Computed values

Crystal	Case	Functional	Remark	Formation energy E_f [eV]
In6Ga2TeSe7	neutral indium-site vacancy (site 3 of 6) in a sheet, relative to the pure elements, supercell of 32 atoms	AM05	doubtful: it includes the strain energy of another functional's geometry	2.11